According to MACE-MPA-0+D3(BJ) (machine-learned potential), SnGe2S4O2 in P1 has a volume per atom of 21.2 Å³/atom.

According to DFT-PBE, a free-standing 2D crystal of WSeTe (remark: doubtful) has an electron affinity (EA) of 3.92 eV.